Computed values

Crystal	Symmetry	System	Method	Remark	Result	lab value
hexagonal Mo$_3$TlTe$_3$(0001)	P6$_3$/m	9.2-Å-thick slab	PBE	-	calculated bandgap energy 0.19 eV	-
LuGaO3	C2/m	neutral Ga interstitial, 30-atom cell, from the pure elements	r2SCAN	doubtful: it includes the strain energy of another functional's geometry	E$_{form}$ 3.23 eV	-
GaAl5As2P4	Pm	-	PBE	-	density ρ 3.048 g/cm^3; mean nearest-neighbor separation 2.398 angstrom; unit-cell parameter a 5.575 angstrom; unit-cell edge length b 3.947 angstrom; unit-cell edge length c 11.84 angstrom; conventional unit-cell parameter β 90.01 degrees	-
rhombohedral ordered Sn$_{0.4}$Si$_{0.6}$C	R3m	Bi-on-Si substitution ($\mathrm{Bi_{Si}}$) (site 2 of 3), 1/9 substitution	PBEsol	-	substitution energy E$_{sub}$ 3.70 eV	-
galena (PbS)	Fm-3m	(110) surface, 16.7 Å film	PBE	-	electron affinity (EA) 3.47 eV	PbS (Fm-3m): electron affinity 4.6 eV (300 K)
monoclinic RbBiO$_2$(001)	C2/c	12.6-Å-thick slab	HSE06	-	ionization energy 4.99 eV	-
trigonal TiO$_2$(10$\bar{1}$1)	P3$_1$21	7.8-Å-thick slab	PBEsol	doubtful: it includes the strain energy of another functional's geometry	surface energy 0.29 J/m²	TiO2 (rutile, P42/mnm): mean surface energy 2.2 J/m² (calorimetry)
rhombohedral ordered ZnS$_{0.5}$Se$_{0.5}$(11$\bar{2}$0)	R3m	5.8-Å-thick slab	PBEsol	-	surface energy 0.48 J/m²	-
orthorhombic ordered K$_{0.2}$Na$_{0.8}$Cl	Immm	neutral vacancy on the Cl sublattice ($\mathrm{V_{Cl}}$) (site 3 of 3), 30-atom simulation cell	PBEsol	-	total spin magnetic moment of the cell 1.002 μ_B; highest spin moment of any atom 0.014 μ_B	-
cubic ordered Hf$_{0.75}$Zr$_{0.25}$N	Pm$\bar{3}$m	-	r2SCAN	-	K$_0$ 285 GPa	-
tetragonal InGa$_2$Sb$_3$	I$\bar{4}$m2	-	PBEsol+D3(BJ)	doubtful: it includes the strain energy of another functional's geometry	heat of formation -0.03 eV atom⁻¹	-
trigonal GeSi$_3$C$_3$Sn(11$\bar{2}$0)	P3m1	8.4-Å-thick slab	PBEsol	-	electronic density of states near the Fermi level (within about 0.2 eV) 0.271 states/eV per atom	-
triclinic TaVNb$_2$O$_{10}$	P1	-	PET-MAD-S 1.6+D3(BJ) (machine-learned potential)	-	Hill-averaged shear modulus G$_H$ 48.90 GPa; polycrystalline Young's modulus (Hill) 130.5 GPa; highest zone-center phonon frequency of the computed cell 976.3 cm⁻¹; excess enthalpy over a mechanical mixture of Cm TaNbO$_5$ and Cm VNbO$_5$ 19.06 meV atom⁻¹; Poisson's ratio from the Hill-averaged bulk and shear moduli 0.334; isotropic aggregate V$_P$ 6.183 km s⁻¹	-
orthorhombic ordered Mg$_{2.5}$Zn$_{0.5}$Al	Amm2	-	PBEsol	doubtful	excess enthalpy over a mechanical mixture of Amm2 Mg$_5$Al$_3$ and Amm2 Mg$_5$Zn$_3$ 9.736 meV atom⁻¹	-
cubic Co(001)	Fm$\bar{3}$m	3.5-Å-thick slab	RPBE	-	electron work function 4.40 eV	Co (fcc, Fm-3m): work function 5 eV
orthorhombic FeSb$_2$(010)	Pnnm	6.4-Å-thick slab	PBE	doubtful	electronic density of states near the Fermi level (within about 0.2 eV) 0.649 states/eV per atom	-